Simulation summary

According to PBE, a Br atom occupying a S lattice site (Br(S)) in Cd2 Mg1 S1 Se2 (Imm2, orthorhombic) ((001) biaxial strain ε_∥ = -1.2% (ordered-cell indexing), 1 of 5 sublattice sites) has a lattice constant a of 4.209 Å, a lattice constant b of 12.64 Å, a lattice constant c of 6.286 Å, a mean distance from the doped site to its 4 nearest neighbours of 2.877 Å and a change in volume per atom of 2.570 %.
At the PBEsol level, Na3Sn (I4/mmm) shows a lattice constant a of 4.790 Å, a lattice constant c of 9.550 Å, a density of 2.844 g/cm³, a mean distance to the nearest neighbour of 3.382 Å and a shortest distance between two atoms of 3.382 Å.
At the PBE level, Si2 Ti1 Zr1 (Pmn2₁, orthorhombic) shows a lattice constant a of 3.727 Å, a lattice constant b of 6.771 Å, a lattice constant c of 5.182 Å, a density of 4.959 g/cm³, a mean distance to the nearest neighbour of 2.545 Å and a shortest distance between two atoms of 2.443 Å.
At the PBEsol level, a B atom occupying a C lattice site (B(C)) in 2H-carborundum (P6₃mc, hexagonal) (sublattice concentration 1/18) shows a lattice constant a of 3.086 Å, a lattice constant c of 5.085 Å, a mean distance from the doped site to its 4 nearest neighbours of 1.940 Å and a change in volume per atom of 1.251 %.
According to PBEsol, Cl substituting for Te in NiTeSe (P3m1) (1 in 9) has a lattice constant a of 3.677 Å, a lattice constant c of 4.914 Å, a mean distance from the doped site to its 3 nearest neighbours of 2.400 Å and a change in volume per atom of -0.729 %.
At the PBE level, a Br atom occupying a S lattice site (Br(S)) in 2H-LiNbS₂ (Br doping level: 6.25%) shows a lattice constant a of 3.372 Å, a lattice constant c of 13.08 Å, a mean distance from the doped site to its 6 nearest neighbours of 2.675 Å and a change in volume per atom of 1.303 %.
According to PBEsol, a Ge atom occupying a Ga lattice site (Ge(Ga)) in Al1 As2 Ga2 N1 (I4̄m2, tetragonal) (sublattice concentration 1/10) has a lattice constant a of 3.753 Å, a lattice constant c of 15.77 Å, a mean distance from the doped site to its 2 nearest neighbours of 2.073 Å and a change in volume per atom of 0.583 %.
At the PBE+D3(BJ) level, Cd1 Hg1 I4 (P4̄m2, tetragonal) shows a lattice constant a of 4.399 Å, a lattice constant c of 12.48 Å, a density of 5.642 g/cm³, a mean distance to the nearest neighbour of 2.826 Å and a mean distance from Cd to its 4 nearest neighbours of 2.817 Å.
According to PBE, Ge1 Mg2 O6 Ti1 (R3, rhombohedral) has a lattice constant a of 5.064 Å and a lattice constant c of 13.94 Å.
According to PBE, an As atom occupying a P lattice site (As(P)) in Ga1 In1 P2 (C2/m, monoclinic) (sublattice concentration 1/18) has a lattice constant a of 6.565 Å, a lattice constant b of 3.778 Å, a lattice constant c of 6.609 Å, a mean distance from the doped site to its 6 nearest neighbours of 2.759 Å and a change in volume per atom of 0.704 %.
At the PBE+D3(BJ) level, a Se atom occupying a Cl lattice site (Se(Cl)) in BiTeCl (bismuth tellurium chloride) (P6₃mc, hexagonal) (sublattice concentration 1/8) shows a lattice constant a of 4.232 Å, a lattice constant c of 12.43 Å, a mean distance from the doped site to its 3 nearest neighbours of 2.952 Å and a change in volume per atom of -0.799 %.
According to rev-vdW-DF2, S2 Sn3 (P2₁/m, monoclinic) has a lattice constant a of 7.653 Å, a lattice constant b of 4.049 Å, a lattice constant c of 8.746 Å, a density of 5.270 g/cm³, a mean distance to the nearest neighbour of 2.702 Å and a β of the conventional cell of 102.2 °.
According to PBEsol, a F atom occupying an O lattice site (F(O)) in a sheet of YOI (yttrium oxide iodide) (sublattice concentration 1/8) has a lattice constant a of 3.891 Å, a height between the outermost atoms of 5.948 Å, a mean distance from the doped site to its 4 nearest neighbours of 2.334 Å and a change in area per atom of -0.053 %.
According to r2SCAN, Ga2 In1 P3 (P3m1, trigonal) has a lattice constant a of 3.957 Å and a lattice constant c of 9.731 Å.
According to PBEsol, an O atom occupying a N lattice site (O(N)) in TiN (titanium(III) nitride) (sublattice concentration 1/16) has a lattice constant a of 4.209 Å, a mean distance from the doped site to its 6 nearest neighbours of 2.196 Å and a change in volume per atom of 0.309 %.
According to PBEsol, a Si atom occupying an In lattice site (Si(In)) (4-fold site) in C1 In2 S1 (P3m1, trigonal) ((0001) biaxial strain ε_∥ = +1% (ordered-cell indexing), 1 of 18 sublattice sites) has a lattice constant a of 3.828 Å, a lattice constant c of 6.551 Å, a mean distance from the doped site to its nearest neighbour of 1.799 Å and a change in volume per atom of -0.550 %.